Calculated properties

Ta2AlC (P63/mmc, no. 194), zinc incorporated on the carbon sublattice (ZnC); r2SCAN (remark: not checked against measurements); solution energy of Zn relative to bulk Zn and diamond: 5.52 eV
ZrCl4 adsorbed on bare GaSb(110), coverage 0.63 per nm², intact; r2SCAN+rVV10; min. d(Zr–Sb), adsorbate Zr to surface Sb: 3.20 Å; maximum adsorption-induced Zr–Cl bond length change: 0.090 Å
gas-phase ligand exchange Ti(N(CH3)2)3Cp + SiH2Cl2 → Ti(N(CH3)2)2CpCl + SiH2ClN(CH3)2; ωB97X-D3(BJ); Ti–N bond distance (reacting bond, first reactant): 1.91 Å; Mayer bond order of the first reactant's reacting titanium–nitrogen bond: 1.00; q_Hirshfeld(Ti) in the first reactant: 0.44 e; length of the silicon–chlorine bond that reacts in the second reactant: 2.04 Å; Mayer bond index for the Si-Cl bond that reacts in the second reactant: 1.18; Hirshfeld (stockholder) charge of silicon in the second reactant: 0.35 e
amorphous SiO2 surface with an OH density of 4.1 nm⁻², reaction O-H* + O-Mn(C5H5)* → (O)2Mn* + CpH (later ligand exchange; following O-H* + MnCp2 → O-Mn(C5H5)* + CpH; the grafted Mn is bonded to one O and one OH of the surface), 1.45 nm² slab cell; transition-state theory on RPBE//r2SCAN+rVV10 (remark: r2SCAN+rVV10 missed its lab check on barriers; one patch of a glass that a learned potential made); log10[k(100 °C)/s⁻¹]: 5.3; log10[k(200 °C)/s⁻¹]: 6.8; log10[k(300 °C)/s⁻¹]: 7.8; log10[k(400 °C)/s⁻¹]: 8.6
O-decorated regular Ge-Ge bond near the Ge(001)/nitrided GeO2 interface, Ge side of interface 2, d = 1.1 Å; HSE06 (remark: one site in one model; this method missed its lab check); a_iso (73Ge, atom with the most spin, q = +1): -175.8 MHz
short-circuited VN(001)/PbTiO3(001)/VN(001) heterostructure with PbTiO3 in the tetragonal P4mm phase, 16 cation planes thick, ending in TiO2 below and PbO above, rock-salt VN strained to fit the film, abrupt single-domain model, polarized toward the top interface; r2SCAN+rVV10 (remark: not checked against measurements; the electrode is strained by up to 5.3%; sensitive to spin; carriers spilled into the film in r2SCAN+rVV10, so barriers and fields reflect a pinned band edge, not the interface); out-of-plane internal field E_int in the film (positive if parallel to the polarization): -0.5 MV/cm
amorphous In-Ga-Zn oxide (In:Ga:Zn = 3:2:1), In atom (with a share of the trapped electrons; neighbours O at 2.16, 2.22, 2.22 and 2.29 Å; nearest metal Zn at 3.01 Å; 1.89 Å from the defect) at an O vacancy (charge 0; the missing O was bonded to 3 In and 1 Zn; nearest metals In at 1.9 Å, Zn at 1.9 Å, In at 2.1 Å, In at 3.2 Å and Zn at 3.5 Å); r2SCAN (remark: not checked against measurements; a learned potential made the glass; it may ionize in a larger cell; with the core hole its sign may differ); initial-state ΔBE(In 1s) vs. the In mean in the defect-free film: 0.20 eV; initial-state In 1s core-level shift (CLS) from the same atom's binding energy in the pristine structure: 0.06 eV
O vacancy near the interface of SiO2 on Si3N4 (model 2), d = 5.4 Å from interface 1 into a-SiO2, local coordination 2 × Si; TASK (remark: one site in one model; the carrier is trapped on other atoms nearby; its rebonding leaves an atom further out short of a bond; the same calculation in HSE06 missed its lab check); effective electron correlation energy, U_eff, of the defect in charge state +1: -1.28 eV